Calculated properties

compound, system, method, result
pair of neutral Y and Cs atoms in vacuum, best candidate found for the electronic ground state, scalar-relativistic r2SCAN, energy of the next electron configuration found above the lowest (1.2 Å apart) 0.27 eV; energy of the next electron configuration found above the lowest (1.3 Å apart) 0.13 eV; energy of the next electron configuration found above the lowest (1.4 Å apart) 0.10 eV; energy of the next electron configuration found above the lowest (1.5 Å apart) 0.31 eV; energy of the next electron configuration found above the lowest (1.6 Å apart) 0.15 eV; energy of the next electron configuration found above the lowest (1.8 Å apart) 0.02 eV
pair of neutral C and Mo atoms in vacuum, best candidate found for the electronic ground state, scalar-relativistic r2SCAN, energy of the next electron configuration found above the lowest (1.3 Å apart) 0.70 eV; energy of the next electron configuration found above the lowest (1.4 Å apart) 0.59 eV; energy of the next electron configuration found above the lowest (1.5 Å apart) 0.54 eV